Simulation summary

| crystal | symmetry | system | measured | theory | remark | result |
|---|---|---|---|---|---|---|
| CuSrF4 | I4/mcm | Cr-on-Cu substitution (Cr_Cu), substituted fraction x = 1/4 | - | HSE06 hybrid DFT | doubtful | calculated width of the largest electronic gap close to EF 2.330 eV |
| MnMgF4 (001) surface | C2/c | 3.6 Å thick | - | HISS | - | electron affinity χ 2.10 eV |
| SnTi2 | P6_3/mmc | Lu-on-Ti substitution (Lu_Ti) (11-fold site), 8.33% Lu doping | - | r2SCAN+SOC | doubtful: the average over energy may be far from the value at the Fermi level itself, and can even change the other way | density of electronic states g(E) within roughly 0.4 eV on either side of the Fermi level 0.858 states/eV per atom |
| TaNbWRu | F-43m | (110) surface, 6.7 Å film | - | HSE06 hybrid DFT | doubtful | density of electronic states g(E) within roughly 0.2 eV on either side of the Fermi level 0.648 states/eV per atom |
| InCu10La | Pmmm | neutral Cu vacancy (V_Cu) (site 5 of 5), 24-site supercell | - | r2SCAN meta-GGA | - | density of electronic states g(E) within roughly 0.4 eV on either side of the Fermi level 0.397 states/eV per atom |
| MgScPt | P-62m | - | - | PET-OMat-S (machine-learned potential) | without LO-TO splitting | ω_max(Γ) 324 cm-1 |
| Au2Al | Cmc21 | (110) surface, 9.6 Å film | - | r2SCAN meta-GGA | - | surface energy per unit area 0.98 J m⁻² |
| NaZnAsO4 | I-4 | (100) surface, 7.7 Å film | - | HSE06 hybrid DFT | - | calculated lowest direct band-gap energy E_dir 4.599 eV |
| Pd6CuAs | I4/mmm | (100) surface, 10.1 Å film | - | r2SCAN meta-GGA | - | work function Φ 4.96 eV |
| Mn2MoB4 (100) surface | Immm | 7.5 Å thick | - | HISS | doubtful: it includes the strain energy of another functional's geometry | surface energy per unit area 2.88 J m⁻² |
| Ta2C | P-31m | (10-11) surface, 10.1 Å film | bulk Ta2C (hexagonal): band gap = 0 eV (metallic, no gap) | DFT (PBEsol) | - | calculated band gap Eg 0.00 eV |
| AgCu9 | C2/m | - | - | EAM (force field) | - | incompressibility 141 GPa |
| GaFe6 | C2/m | - | - | DFT (PBEsol) | - | density of electronic states g(E) within roughly 0.4 eV on either side of the Fermi level 0.947 states/eV per atom; spin polarization near the Fermi level 6.12 %; largest on-site spin moment 2.280 μB |
| Zr6FeAs2 | P-62m | - | - | r2SCAN meta-GGA | - | E_f -0.71 eV per atom |
| Y3Mn2Ge7 | P2/m | neutral Mn vacancy, 24-atom cell, from the pure elements | - | PET-OMat-S (machine-learned potential) | - | formation energy E_f 0.55 eV |
| Ga2InN2As | Imm2 | neutral As vacancy (V_As), 30-site supercell | - | r2SCAN meta-GGA | - | mean radial shift ⟨Δr⟩ of the defect's first neighbours (negative if inward) -0.298 Å; largest host-atom relaxation distance 0.500 Å |